AlCpI adsorbed on Al/Rh-terminated RhAl(110) by RPBE//rev-vdW-DF2 (remark: the same calculation in rev-vdW-DF2 missed its lab check; some starts fell apart, so it may be short-lived) -> formation energy referenced to solid Al and gas-phase CH$_{4}$, HI and H$_{2}$ 4.36 eV
CH$_{2}$CHCH(CH$_{2}$)O(ads) → CH$_{2}$CH(O)CHCH(ads) + H(ads) on the Mo(110) surface by harmonic transition-state theory on rev-vdW-DF2 (remark: this method missed its lab check on barriers) -> log10 k$_{f}$(200 °C) in s⁻¹ 10.0, log10 k$_{f}$(300 °C) in s⁻¹ 10.6, log10 k$_{f}$(400 °C) in s⁻¹ 11.0, log10(k$_{rev}$/s⁻¹) at 300 °C, per site at unit coverages 3.9
ZnInGaO4 in R3m, Nb on In's site, ordered model, charge +2, no free-carrier scattering, averaged over directions by PBEsol (partly with r2SCAN force constants) + T-matrix and Boltzmann transport (remark: the same calculation in r2SCAN missed its lab check on dopants that give free carriers; the defect's scattering is probably a little low; the change in the bonds probably reaches beyond the atoms calculated; the real, disordered material conducts heat much less well) -> lattice thermal conductivity (LTC) with 1 × 10^17 defects/cm^3 at T = 300 K 23.2 W/(m K), phonon thermal conductivity at 300 K and a defect density of 1 × 10¹⁸ cm⁻³ 23.1 W/(m K), κ$_{ph}$ (T = 300 K, n$_{def}$ = 1 × 10¹⁹ cm⁻³) 22.4 W/(m K), lattice thermal conductivity at 300 K for a defect concentration of 1 × 10²⁰ cm⁻³ 18.7 W/(m K), phonon heat conductivity for 1 × 10²¹ defects per cubic centimeter at 300 K 11.4 W/(m K)
ZrSi in Cmcm, Zr-Si divacancy by r2SCAN + transition-state theory with r2SCAN vibrations (remark: this method missed its lab check on diffusion in compounds) -> lg D of the migrating defect in the [001] direction (c axis), D in cm² s⁻¹, 300 °C -19.3
Si(100)-(2×1):H with one H on each dimer atom, etch step (*Ge)2(*GeH)SiH + F2(g) → (*Ge)(*GeH)SiHF + *GeF (F2 breaking the Si-Ge back bond; Ge in place of three of the site's Si neighbours), 1.18 nm² cell by rev-vdW-DF2//r2SCAN+rVV10 (remark: not checked against measurements) -> ΔE$_{rxn}$ (separated reactants → product) -5.98 eV
Al(CH$_{3}$CH(CH$_{2}$)CH$_{3}$)2F* → Al(CH$_{3}$CH(CH$_{2}$)CH$_{3}$)F* + CH$_{3}$CH(CH$_{2}$)CH$_{3}$* on the Al-terminated γ-TiAl(110) surface by optB88-vdW//rev-vdW-DF2 (remark: the same calculation in rev-vdW-DF2 missed its lab check) -> activation energy (E$_{a}$) relative to the adsorbed reactant state 0.12 eV, transition-state level on the energy profile, with the gas-phase reactant as zero -1.65 eV
amorphous SiO2 with 4.1 OH per nm², dichlorobis(cyclopentadienyl)hafnium adsorbed on a full inhibitor layer of bis(dimethylamino)dimethylsilane (bound by SiMe2(NMe2)2 + H* → SiC4H12N* + C2H7N; 2.1 per nm²), less one molecule per cell,, 1.45 nm² cell, gas at 10 Pa by transition-state theory on HSE06-D3(BJ)//r2SCAN+rVV10 (remark: not checked against measurements; one patch of a glass that a learned potential made; the reference layer relaxed to a lower form; the slab has a lower form; with estimated vibrations) -> log10 of the equilibrium fractional coverage of the molecular (non-dissociated) precursor state at 250 °C, ignoring its reactions -5.1
the gas-phase reaction BH3(NH3) → BH3 + NH3 by CCSD(T)//PBE0-D3(BJ) -> bond-breaking enthalpy at 298 K 113.7 kJ/mol
alpha-gallium nitride, Ga-site Rh, net spin 1 μB at charge +1 and 2 μB at charge 0 by r2SCAN (remark: such values missed their lab check) -> PL FWHM (0 K, electron capture, initial charge +1) 0.41 eV, PL FWHM (0 K, hole capture, initial charge 0) 0.38 eV
the gas-phase dissociative ionization e⁻ + SiHF3 → SiF3 + H⁺ + 2 e⁻ by r2SCAN-D4//ωB97X-D3(BJ) (remark: not checked against measurements) -> 0 K thermochemical threshold energy 17.65 eV
gas-phase abstraction reaction of MoOCl$_{3}$ with CH$_{3}$ to give MoOCl$_{2}$ and CH$_{3}$Cl by ωB97X-D3(BJ) -> entropy of activation along the spin-triplet route from free reactants at 298 K (1 bar standard state) -135.4 J/(mol K), ΔE$_{ZPE}$ (triplet TS minus separated reactants) 10.3 kJ/mol
gaseous NClBr, name: bromochloronitrogen by ωB97M-V//ωB97X-D3(BJ) -> energy of the relaxed cation relative to the cation at the neutral geometry -0.22 eV, E$_{anion}$(relaxed, weakly bound fragments) − E$_{anion}$(neutral geometry) -0.52 eV
HF-promoted aqueous-phase hydrolysis of the Si-O linkage in the Si(OH)F$_{2}$-OSiH$_{3}$ cluster representing SiO$_{2}$, 3 further explicit waters, etchant at 1 mol/L, an alternative to the lowest path found, associative path by LC-ωPBE-D3(BJ)/SMD//B3LYP-D4 (remark: this method missed its lab check) -> overall free-energy barrier ΔG‡ (25 °C, largest climb from the reactants or any earlier minimum) 57.8 kJ/mol
Cl_i in amorphous In$_{2}$O$_{3}$, at a site where it rests at charge -1 as a chloride ion, with Cl bonded to In at 2.46 Å, In at 2.83 Å, Fermi level at the conduction band minimum, against ½Cl2 by HSE06 (relaxed in HSE06) (remark: a learned potential made the glass; not checked against measurements; one site in one model; includes a lasting rearrangement of the glass) -> formation energy at charge -1 -1.11 eV
gallium zinc oxide (amorphous, 2 Ga per 1 Zn), O atom (bonded to 3 Ga; 3.27 Å from the defect) at interstitial H (charge +1; as a hydroxyl; nearest metals Ga at 2.4 Å, Ga at 2.5 Å, Zn at 2.8 Å, Zn at 2.9 Å and Zn at 3.3 Å) by HSE06 on r2SCAN geometries (remark: such values missed their lab check; a learned potential made the glass; includes a lasting rearrangement of the glass) -> C_Q(¹⁷O) 5.33 MHz
5-atom Ru cluster on TiN(111) capped by 1 ML O occupying the N sites of the following layer, lowest flat-lying form by r2SCAN+rVV10 (remark: an idealized termination) -> d$_{min}$(Ru-Ru) in the cluster 2.26 Å, nearest-neighbor distance to a surface O atom 1.94 Å, Q$_{Bader}$ of the cluster 1.69 e, net Hirshfeld spin moment of the cluster 0.4 Bohr magnetons, adhesion energy relative to the free cluster frozen in its supported geometry (positive = bound) 4.83 eV
the reaction MoCl5* → MoCl4* + Cl* on Si-terminated tetragonal MoSi2(112) precovered with 16.9 Si per nm², 1.24 nm² cell by harmonic transition-state theory on rev-vdW-DF2 (remark: this method missed its lab check on clean surfaces' barriers; the surface itself rearranges; the layer rearranges into a lower form than its reference; the layer has a lower arrangement that the search missed; counts from the reactant's rearranged layer; the top may be too high, as its layer is in a higher form than the reactant's; may be too fast, as any rise to the separated fragments isn't counted) -> log10 k$_{f}$(200 °C) in s⁻¹ 8.0, log10 k$_{f}$(300 °C) in s⁻¹ 8.9, log10 k$_{f}$(400 °C) in s⁻¹ 9.5
gas-phase dissociative ionization e⁻ + SiCl2(NMe3) → SiCl2⁺ + NMe3 + 2 e⁻ by ωB97M-V//ωB97X-D3(BJ) (remark: not checked against measurements) -> 0 K thermochemical threshold energy 10.78 eV
the gas-phase reaction [ZnHI]2 → 2 ZnHI by ωB97M-V//PBE0-D3(BJ) (remark: not checked against measurements) -> enthalpy of dissociation at 298 K 60.6 kJ/mol, ΔG (298 K, 1 bar) 21 kJ/mol, ΔG (500 K, 1 bar) -8 kJ/mol, ΔG (700 K, 1 bar) -37 kJ/mol
gas-phase silylation MoO2(acac)2 + SiH4 → MoO2(SiH3)(acac) + Hacac, Hacac: acetylacetone (enol), acac: acetylacetonate by transition-state theory with Eckart tunneling on r2SCAN-D4//ωB97X-D3(BJ) (ωB97X-V for some structures) (remark: not checked against measurements) -> common logarithm of the high-pressure limiting rate coefficient in cm³ molecule⁻¹ s⁻¹ at 100 °C -38.9, common logarithm of the high-pressure limiting rate coefficient in cm³ molecule⁻¹ s⁻¹ at 200 °C -33.6, common logarithm of the high-pressure limiting rate coefficient in cm³ molecule⁻¹ s⁻¹ at 300 °C -30.0, common logarithm of the high-pressure limiting rate coefficient in cm³ molecule⁻¹ s⁻¹ at 400 °C -27.5
Mn substituting for Al at the (211) twin boundary in θ-CuAl2, 1.36 solute atoms per nm² by LDA + Landauer transport (remark: the same calculation in r2SCAN missed its lab check on pure metals' clean boundaries; may include another fault beside the boundary; what a magnetic solute adds depends strongly on the functional; may not be converged) -> specific resistance, ↑ spin channel only 2.00 fΩ m², RA_↓ 1.91 fΩ m²
α-aluminum oxide in R$\bar{3}$c, #167, O-site P, net spin 0 μB at charge +7 and 1 μB at charge +6 by HSE06 (remark: it has rearranged away from the named sites; one charge is never the lowest (negative U); the same atoms are lower as another defect; an unsure charge correction; such values missed their lab check) -> lattice relaxation energy in charge state +7, starting from the relaxed structure of charge state +6 1.85 eV, electron–phonon coupling strength (Huang–Rhys factor) in charge state +7, from the geometry of charge state +6 33, 1D effective phonon energy ħΩ, charge +7, +7/+6 CCD 49 meV, lattice relaxation energy in charge state +6, starting from the relaxed structure of charge state +7 1.66 eV, electron–phonon coupling strength (Huang–Rhys factor) in charge state +6, from the geometry of charge state +7 31, 1D effective phonon energy ħΩ, charge +6, +7/+6 CCD 45 meV
($\bar{1}$11)-oriented monoclinic HfO$_{2}$ after surface hydroxylation (2.3 × 10¹⁴ terminal and 2.3 × 10¹⁴ bridging OH groups/cm²), surface O atom (bonded to Hf, and to Mo of the adsorbate; accepting an H bond from O; 0.1 Å above the adsorbate-free surface's top heavy atom) beside the adsorbed product of the step O-MoO2Cl* + H2O → O-MoO2(OH)* + HCl (earlier: MoO2Cl2 binds at O-H and loses Cl as HCl), coverage 0.76 per nm² by HSE06 ΔSCF on r2SCAN+rVV10 geometries (remark: its lab check passed, but had no case like this; the product may have lower forms) -> BE(O 1s) relative to E$_{vac}$ of the surface prior to adsorption (single-line experimental calibration) 536.32 eV, O 1s core-level shift with respect to the substrate line 1.12 eV
amorphous In-Ga-Zn oxide (In:Ga:Zn = 2:1:3), In atom (neighbours O at 2.08, 2.14, 2.19, 2.21, 2.31 and 2.41 Å; nearest metal Zn at 2.99 Å; 4.99 Å from the defect) at an O vacancy (charge +1; the missing O was bonded to 2 In, 1 Ga and 1 Zn; nearest metals In at 1.9 Å, Zn at 2.2 Å, Ga at 2.3 Å, In at 2.8 Å and Zn at 3.7 Å) by HSE06 on r2SCAN geometries (remark: a learned potential made the glass; this form is never the stable one in HSE06) -> spin-up minus spin-down s-electron count in the atomic PAW sphere 0.005 electrons, p-orbital spin population in the atom's PAW sphere 0.003 electrons, d spin density integrated over the atom's PAW sphere 0.001 electrons